{"formula": "FeCo5Ga4", "sg": "P4/mmm", "case": "(110) surface", "xc": "r²SCAN", "surface energy [J/m²]": 1.76}
{"formula": "Lu7Y8RuO16(O2)8", "sg": "Cm", "case": "(20-3) surface", "xc": "r²SCAN", "surface energy [J/m²]": 1.04}
{"formula": "Ca7CdZn8O16(11-2) surface", "sg": "#8", "xc": "r²SCAN", "surface energy [J/m²]": 1.16}
{"formula": "Ag8Sn3WTe4S8", "sg": "Cm", "case": "(11-1) surface", "xc": "r²SCAN+rVV10", "surface energy [J/m²]": 0.41}
{"formula": "MnCu4In(21-30) surface", "sg": "#186", "xc": "r²SCAN", "surface energy [J/m²]": 1.50}
{"formula": "NaCl-type DyBi(100) surface", "xc": "r²SCAN+rVV10", "surface energy [J/m²]": 0.72}
{"formula": "NdTe(100) surface", "sg": "#225", "xc": "r²SCAN+rVV10", "surface energy [J/m²]": 0.52}
{"formula": "Mn5Si3-type Y5Si3(11-22) surface", "xc": "r²SCAN+rVV10", "surface energy [J/m²]": 1.40}
{"formula": "Y2Ni21B6", "sg": "Fm-3m", "case": "(111) surface, no spin", "xc": "r²SCAN", "surface energy [J/m²]": 2.12}
{"formula": "Ba3CuGa2(131) surface", "sg": "#15", "xc": "PBEsol", "surface energy [J/m²]": 0.55}
{"formula": "NbSi15B8P8(10-1) surface", "sg": "#5", "xc": "r²SCAN", "surface energy [J/m²]": 1.65}
{"formula": "Cu3Mo2O8(OH)2(110) surface", "sg": "#2", "xc": "r²SCAN+U", "surface energy [J/m²]": 0.37}
{"formula": "Hf7SiO16(110) surface", "sg": "#1", "xc": "r²SCAN", "surface energy [J/m²]": 1.41}
{"formula": "Zr2Zn2Al(041) surface", "sg": "#65", "xc": "r²SCAN", "surface energy [J/m²]": 1.64}
{"formula": "TaNi3(012) surface", "sg": "#59", "case": "spin-unpolarized", "xc": "r²SCAN", "surface energy [J/m²]": 2.71}
{"formula": "KOs2O6(101) surface", "sg": "#2", "xc": "r²SCAN+rVV10", "surface energy [J/m²]": 0.86}
{"formula": "MAX-phase Ta2GaC(20-21) surface", "xc": "r²SCAN", "surface energy [J/m²]": 2.22}
{"formula": "MgAgAs-type ErPdSb(110) surface", "xc": "r²SCAN", "surface energy [J/m²]": 1.29}
{"formula": "MnAs2O6(0001) surface", "sg": "#162", "xc": "r²SCAN+rVV10", "surface energy [J/m²]": 1.15}
{"formula": "SnTe5", "sg": "P2/m", "case": "(11-1) surface", "xc": "r²SCAN+rVV10", "surface energy [J/m²]": 0.31}
{"formula": "CuGeAsS(011) surface", "sg": "#24", "xc": "r²SCAN", "remark": "may be polar", "surface energy [J/m²]": 0.51}
{"formula": "RbScO2(10-17) surface", "sg": "#166", "xc": "r²SCAN+rVV10", "surface energy [J/m²]": 0.75}
{"formula": "half-Heusler HfCoBi", "sg": "F-43m", "case": "(331) surface, no spin", "xc": "r²SCAN", "remark": "may be polar", "surface energy [J/m²]": 1.77}
{"formula": "Mg5Pd2(0001) surface", "sg": "#194", "xc": "r²SCAN", "surface energy [J/m²]": 0.88}